- (111)-oriented Si slab with one Si-H bond per top atom, to which 0.9 HCl per nm² is then added, recoil ejection of SiCl from the surface, 9.623 eV center-of-mass recoil of SiCl along the outward normal, with its Si atom 2.24 Å below the highest atom and 3 Si-Si bonds to the substrate, cell area 1.15 nm², T = 0 K, one trajectory: r2SCAN molecular dynamics maximum attractive force on the departing SiCl 4.89 eV/Å, height gain of the SiCl at peak restoring force 1.10 Å, angle of departure from the surface normal as the recoiling SiCl comes clear 1 deg, lateral kinetic energy of SiCl as it clears the surface 0.00 eV, rotation-vibration kinetic energy of the SiCl fragment as it breaks free of the surface 0.21 eV, E_kin of the slab at the instant the ejected SiCl clears the surface 1.41 eV